DFT results

compound; symmetry; theory; bulk modulus B [GPa]
RbTa(PO4)2; C2/m; r²SCAN; 33